Computed values

Within r2SCAN molecular dynamics, the O primary knock-on atom (PKA) in N2OSi2 (sinoite structure, axes c < b < a, bonded to 2 Si, 200-atom cell at 0 K, kicked along [-0.25 0.08 -1], 75° from pointing at a bonded neighbour, on a line that passes 0.5 Å from the Si atom 4.8 Å ahead) (remark: this method missed its lab check in oxides; from the kinematics of one head-on collision with a free atom) is found to have a minimum Xe ion energy to give the threshold recoil (for any lasting damage) of 26.9 eV and a minimum electron energy to give the threshold recoil (for any lasting damage) of 70.9 keV.

Within r2SCAN molecular dynamics, the Si primary knock-on atom (PKA) in Si [Fd-3m, #227] (bonded to 4 Si, 144-atom cell at 0 K, kicked along [0.83 -0.98 -1], 5° from pointing at a bonded neighbour, on a line that passes 0.2 Å from the Si atom 2.4 Å ahead) (remark: not checked against measurements; may be too low, as the damage wasn't relaxed; from the kinematics of one head-on collision with a free atom) is found to have a minimum Xe ion energy to give the threshold recoil (for any lasting damage) of 23.6 eV and a minimum electron energy to give the threshold recoil (for any lasting damage) of 153 keV.

Within r2SCAN molecular dynamics, the Ge primary knock-on atom (PKA) in ordered Si0.5Ge0.5 [F-43m, #216] (bonded to 4 Si, 144-atom cell at 0 K, kicked along [0.75 0.4 1], 54° from pointing at a bonded neighbour, on a line that passes 1.3 Å from the Ge atom 3.7 Å ahead) (remark: not checked against measurements; may depend on the cell's size, as an interstitial ended nearer an image of its vacancy; from the kinematics of one head-on collision with a free atom) is found to have a minimum Xe ion energy to give the threshold recoil (for any lasting damage) of 25.8 eV and a minimum electron energy to give the threshold recoil (for any lasting damage) of 520 keV.

Within r2SCAN molecular dynamics, a recoiling O atom in SiO2 (α-quartz structure, bonded to 2 Si, 180-atom cell at 0 K, kicked about 3° off [0001], 68° from pointing at a bonded neighbour, on a line that passes 1.2 Å from the O atom 3.0 Å ahead) (remark: this method missed its lab check in oxides; from the kinematics of one head-on collision with a free atom) is found to have a minimum Xe ion energy to give the threshold recoil (for any lasting damage) of 35.4 eV and a minimum electron energy to give the threshold recoil (for any lasting damage) of 91.7 keV.

The Hf primary knock-on atom (PKA) in HfO2 (monoclinic baddeleyite structure, axes a < b < c, β = 99°, bonded to 7 O, 192-atom cell at 0 K, kicked about 3° off [100], 33° from pointing at a bonded neighbour, on a line that passes 1.1 Å from the O atom 1.7 Å ahead) was studied in r2SCAN molecular dynamics (remark: this method missed its lab check in oxides; may be off, as a trajectory didn't conserve energy well; the damage lies in a narrow window, as a stronger kick left none; from the kinematics of one head-on collision with a free atom), where its minimum Xe ion energy to give the threshold recoil (for any lasting damage) equals 14.0 eV and its minimum electron energy to give the threshold recoil (for any lasting damage) equals 672 keV.

The N primary knock-on atom (PKA) in AlN [P63mc, #186] (wurtzite structure, bonded to 4 Al, 192-atom cell at 0 K, kicked about 3° off the line of one of its bonds, away from that neighbour, 68° from pointing at a bonded neighbour, 106° from the c axis, on a line that passes 1.4 Å from the N atom 4.1 Å ahead) was studied in r2SCAN molecular dynamics (remark: not checked against measurements; from the kinematics of one head-on collision with a free atom), where its minimum Xe ion energy to give the threshold recoil (for any lasting damage) equals 62.0 eV and its minimum electron energy to give the threshold recoil (for any lasting damage) equals 123 keV.

Within r2SCAN molecular dynamics, the Si primary knock-on atom (PKA) in CSi [P63mc, #186] (4H polytype, on one of the polytype's inequivalent sites, bonded to 4 C, 192-atom cell at 0 K, kicked along [0.83 -1 0.17 -0.06], 51° from pointing at a bonded neighbour, on a line that passes 0.6 Å from the C atom 3.6 Å ahead) (remark: not checked against measurements; from the kinematics of one head-on collision with a free atom) is found to have a minimum Xe ion energy to give the threshold recoil (for any lasting damage) of 84.6 eV and a minimum electron energy to give the threshold recoil (for any lasting damage) of 439 keV.

Within r2SCAN molecular dynamics, the N primary knock-on atom (PKA) in N4Si3 (β-Si3N4 structure, off the threefold axes, bonded to 3 Si, 182-atom cell at 0 K, kicked along [-0.5 1 -0.5 -0.02], 62° from pointing at a bonded neighbour, on a line that passes 0.0 Å from the N atom 4.8 Å ahead) (remark: not checked against measurements; from the kinematics of one head-on collision with a free atom) is found to have a minimum Xe ion energy to give the threshold recoil (for any lasting damage) of 81.5 eV and a minimum electron energy to give the threshold recoil (for any lasting damage) of 157 keV.

A recoiling As atom in GaAs [F-43m] (bonded to 4 Ga, 144-atom cell at 0 K, kicked about 3° off [111], 68° from pointing at a bonded neighbour, on a line that passes 2.1 Å from the Ga atom 4.2 Å ahead) was studied in r2SCAN molecular dynamics (remark: not checked against measurements; from the kinematics of one head-on collision with a free atom), where its minimum Xe ion energy to give the threshold recoil (for any lasting damage) equals 12.3 eV and its minimum electron energy to give the threshold recoil (for any lasting damage) equals 301 keV.